Computed values

| Crystal | Symmetry | Case | Theory | Electron work function [eV] |
|---|---|---|---|---|
| (11-20)-oriented AsSn2Te surface | R3m, no. 160 | 4.1 Å film | PBEsol | 4.7 |